the reaction SiClI2* → SiClI* + I* on Si-terminated Mo5Si3(110)
functional: optB88-vdW//rev-vdW-DF2
remark: the same calculation in rev-vdW-DF2 missed its lab check; further bonds break past the saddle
activation barrier relative to the adsorbed reactant: 0.16 eV

fragmentation of surface-bound Mo(PF3)6 into surface-bound Mo(PF3)5 and PF3 on the (110) face of molybdenum initially covered by 1.7 PF3/nm², cell cross-section 1.75 nm^2
functional: optB88-vdW//rev-vdW-DF2
remark: the same calculation in rev-vdW-DF2 missed its lab check on clean surfaces' barriers; a lower path, on which other bonds change too, may exist; only an estimate, as no saddle converged
activation barrier relative to the adsorbed reactant: 1.25 eV
transition-state level on the energy profile, with the gas-phase reactant as zero: 0.32 eV

reaction Zr(MeCp)* → Zr(cyclo[C(CH2)CHCHCHCH])* + H* on Al-terminated D023-ZrAl3(110)
functional: rev-vdW-DF2
remark: this method missed its lab check; the barrier may be too low, as DFT didn't follow the whole path
activation barrier relative to the adsorbed reactant: 0.93 eV

splitting of surface-bound HfNCl3 into surface-bound HfCl3 and one nitrogen adatom on the hafnium/nitrogen-terminated (100) face of HfN
functional: rev-vdW-DF2
remark: this method missed its lab check; the saddle has no imaginary mode on a rigid slab; the barrier may be too low, as DFT didn't follow the whole path
activation barrier relative to the adsorbed reactant: 3.59 eV

the reaction Ir(EtCp)(CO)2* → Ir(CO)2* + (EtCp)* on Ir(111) precovered with 1.9 (EtCp) per nm², 1.61 nm² cell
functional: r²SCAN+rVV10//rev-vdW-DF2
remark: the same calculation in rev-vdW-DF2 missed its lab check on clean surfaces' barriers; an adsorbate's ring lies on the surface, and has nearly left its metal; the barrier may be too high, as the path starts above the reactants' lowest state
activation barrier relative to the adsorbed reactant: 0.77 eV

loss of one F atom from adsorbed CF2 to the Rh(100) surface, leaving CF* and F*
functional: RPBE//rev-vdW-DF2
activation barrier relative to the adsorbed reactant: 0.42 eV

reaction AlH3(N(CH3)3)* → AlH3* + N(CH3)3* on Al-terminated RuAl(100) precovered with 1.9 chd per nm², 1.61 nm² cell, chd: 1,3-cyclohexadiene
functional: r²SCAN+rVV10//rev-vdW-DF2
remark: the same calculation in rev-vdW-DF2 missed its lab check on clean surfaces' barriers; only an estimate, as no saddle converged
activation barrier relative to the adsorbed reactant: 1.19 eV
transition-state level on the energy profile, with the gas-phase reactant as zero: -1.33 eV

reaction Ni(acac)2* → Ni(acac)* + acac* on Ni/Si-terminated NiSi(111) precovered with 7.8 Ni per nm², 1.54 nm² cell, acac: acetylacetonate
functional: RPBE//rev-vdW-DF2
remark: the surface itself rearranges; DFT didn't follow the whole path
activation barrier relative to the adsorbed reactant: 0.48 eV
transition-state level on the energy profile, with the gas-phase reactant as zero: 0.23 eV